We ran PBEsol on CaHgGeSb2 (P-6m2, hexagonal) (biaxial ε∥ = -2.4%, (0001) plane) and found that its volume is 30.1 Å³ per atom.